Calculated properties

Formula  Symmetry  System  Functional  Result
AgCu2TaSe4  P-42m  -  HSE06 hybrid DFT  calculated VBM–CBM gap 2.32 eV
BeAlB  F-43m, No. 216  -  r2SCAN meta-GGA  L* 65; a* 0.00; color parameter b* -5; C* (CIELAB color) 5
C12H11N3  P21, No. 4  -  HSE06 hybrid DFT  calculated Eg (direct) 3.27 eV; calculated band gap in the presence of spin-orbit coupling 3.25 eV
Hf2TiZnN  P4/mmm, No. 123  -  r2SCAN meta-GGA  largest local spin moment inside an integration sphere 0.33 Bohr magnetons
NiPt2F8  C2/m, No. 12  -  r2SCAN+U shifted to the HSE06 gap  calculated excess of the optical onset over the energy gap 0.12 eV; direct absorption onset at α = 10 μm⁻¹ 3.07 eV; α_direct at λ = 589 nm 0.00 per μm; ideal solar conversion efficiency of a 0.5 micron thick PV cell without phonon-assisted absorption 5.0 %
BaLaCuSe3  Pnma, No. 62  -  HSE06 hybrid DFT  calculated VBM–CBM gap 1.94 eV
Ti3WCu2  P4/mmm, No. 123  -  r2SCAN meta-GGA  calculated VBM–CBM gap 0.00 eV
Cs2Li2CaI6  C2/m, No. 12  -  r2SCAN+rVV10  Cs 5p PDOS per atom integrated over occupied states 6.0; normalized first moment of the occupied Cs 5p projected density of states about the VBM -7.30 eV; I 5p PDOS per atom integrated over occupied states 5.7; normalized first moment of the occupied I 5p projected density of states about the VBM -1.05 eV
NiPd3Ga4  R3, No. 146  -  r2SCAN meta-GGA  avg. Bader vol. (Ni) 13.0 Å³; avg. Bader vol. (Pd) 16.8 Å³; avg. Bader vol. (Ga) 12.5 Å³
GdTeAt  Pmmn, No. 59  -  r2SCAN+rVV10  Curie-Weiss temperature θCW -18 K
Y2Ni4PdAs3  P-4m2, No. 115  -  r2SCAN meta-GGA  σ_abs/V for a small spherical nanoparticle in water at λ = 400–700 nm 19 μm²/μm³; σ_abs/V for a small spherical nanoparticle in water at λ = 700–1350 nm 6.3 μm²/μm³
TiRuZn4  F-43m, No. 216  99Ru Mössbauer parameters  r2SCAN meta-GGA  Ru Mössbauer isomer shift with respect to ruthenium metal -0.60 mm/s; eQV_zz(Ru) 0.00 mm/s
CaMgAu  P4/nmm  -  r2SCAN meta-GGA  PDOS(EF) of calcium 3d orbitals per eV per atom of Ca 0.59; PDOS(EF) of gold 5d orbitals per eV per atom of Au 0.041
Y4(Te4O10)(SO4)4  P-1, No. 2  -  r2SCAN meta-GGA  shortest S–O distance 1.47 Å; shortest Te–O distance 1.81 Å; shortest Y–O distance 2.13 Å
Sc8MgIr2  C2/m  -  r2SCAN meta-GGA  avg. Bader vol. (Sc) 15.4 Å³; avg. Bader vol. (Mg) 39.4 Å³; avg. Bader vol. (Ir) 40.2 Å³
Sc4Ru2PtSn  R-3m, No. 166  -  r2SCAN meta-GGA  avg. Bader vol. (Sc) 10.4 Å³; avg. Bader vol. (Ru) 24.6 Å³; avg. Bader vol. (Pt) 26.3 Å³; avg. Bader vol. (Sn) 26.1 Å³
Y12Pd6Bi  Im-3, No. 204  -  r2SCAN meta-GGA  Y-site Vzz -4.63 ×10²¹ V/m²; ηQ(Y) 0.91; Pd-site Vzz -18.4 ×10²¹ V/m²; ηQ(Pd) 0.85; Pd quadrupolar coupling magnitude 294 MHz; highest ν_NQR(Pd) 79.6 MHz
rubidium uranate  I4/mmm, No. 139  -  r2SCAN shifted to the HSE06 gap  long-wavelength refractive index 1.85; optical permittivity ε_opt 3.42; n at 589 nm 1.89; Δn(λ → ∞) 0.019; birefringence (λ = 589 nm) 0.003; reciprocal dispersive power 28
CrFeRh2  I-4m2  -  r2SCAN meta-GGA  Cr-site Vzz 0.84 ×10²¹ V/m²; ηQ(Cr) 0.00; Cr quadrupolar coupling magnitude 3.03 MHz; highest ν_NQR(Cr) 1.52 MHz; Fe-site Vzz -0.34 ×10²¹ V/m²; ηQ(Fe) 0.00
CsSrNdBr6  P-31c, No. 163  -  r2SCAN+rVV10  formation energy from the elements -2.19 eV per atom
Sr2MoO4  Pbca, No. 61  -  r2SCAN+U  incompressibility 131 GPa
LaBi5  Cmmm  -  r2SCAN+rVV10  plasma energy ħω_p 5.27 eV; Fermi-surface rms average of vF 8.11 ×10⁵ m/s; bulk resistivity × electron mean free path 15.5 ×10⁻¹⁶ Ω m²; lowest plasma frequency ωp 4.74 eV; max. plasma freq. 5.68 eV; figure of merit ρλ along the optimal transport axis 14.0 ×10⁻¹⁶ Ω m²
CdTaO3F  P21/m  -  r2SCAN meta-GGA  electron effective mass along a direction 3° from [100] 0.52 mₑ; electron effective mass along [010] 0.58 mₑ; electron effective mass me* at 3° from the (001) normal 1.2 mₑ
Zr4O5N2  I4cm, No. 108  -  r2SCAN meta-GGA  DOS effective mass md* of the conduction band 0.85 mₑ; effective density of states in the conduction band at 300 K 2e+19 cm⁻³; energy separation to the next conduction band 0.39 eV; mh 1.9 mₑ; density-of-states mass md* for holes 4.0 mₑ; VB effective density of states at 300 K 2e+20 cm⁻³
Sr5Ag2Au  I4/mcm, No. 140  -  r2SCAN meta-GGA  absorptive part of the interband relative permittivity at 0.5 eV 66; absorptive part of the interband relative permittivity at 0.75 eV 51; absorptive part of the interband relative permittivity at 1 eV 35; absorptive part of the interband relative permittivity at 1.25 eV 20; absorptive part of the interband relative permittivity at 1.5 eV 16; absorptive part of the interband relative permittivity at 2 eV 7.7
CaAl3  P63/mmc, No. 194  -  r2SCAN meta-GGA  incompressibility 63 GPa
HfZrMoPd  P4mm, No. 99  -  r2SCAN meta-GGA  Zr quadrupolar coupling magnitude 11.0 MHz; highest ν_NQR(Zr) 3.29 MHz; Mo-site Vzz 8.96 ×10²¹ V/m²; ηQ(Mo) 0.00; Mo quadrupolar coupling magnitude 4.77 MHz; highest ν_NQR(Mo) 1.43 MHz
Sr2ZnGe3  P63/mmc, No. 194  -  r2SCAN meta-GGA  position of the reflectivity dip 440 nm; reflectance at the dip minimum 44 %
K2SrCaF6  P21/c, No. 14  -  r2SCAN shifted to the HSE06 gap  direct absorption onset at α = 1 μm⁻¹ 8.75 eV; calculated excess of the optical onset over the energy gap 0.04 eV; direct absorption onset at α = 10 μm⁻¹ 9.41 eV; α_direct at λ = 589 nm 0.00 per μm; ideal solar conversion efficiency of a 0.5 micron thick PV cell without phonon-assisted absorption 0.0 %
Co3IrGa4  I4/mmm, No. 139  -  r2SCAN meta-GGA  DOS at the Fermi level (SOC included) 0.27 per eV per atom
La2AlSn  P21/m, No. 11  -  r2SCAN meta-GGA  elastic stiffness constant C46 11.9 GPa
BaSrCuGa  R3m, No. 160  -  r2SCAN+rVV10  PDOS(EF) of barium 5d orbitals per eV per atom of Ba 0.90; PDOS(EF) of strontium 4d orbitals per eV per atom of Sr 0.62; PDOS(EF) of copper 3d orbitals per eV per atom of Cu 0.11; PDOS(EF) of gallium 4s orbitals per eV per atom of Ga 0.034; PDOS(EF) of gallium 4p orbitals per eV per atom of Ga 1.04